DFT results

amorphous InGaZnO4 of low density (5.53 g/cm³), Ga atom (bonded to 4 O; 3.04 Å from the defect) at an O vacancy (charge +2; the missing O was bonded to 1 Ga and 2 Zn; nearest metals Zn at 2.3 Å, Ga at 2.3 Å, Ga at 3.0 Å, Zn at 3.2 Å and Ga at 3.8 Å) | LAK on r2SCAN geometries (remark: such values missed their lab check; a learned potential made the glass; includes a lasting rearrangement of the glass) | ⁷¹Ga NMR quadrupolar coupling parameter C_Q: -12.3 MHz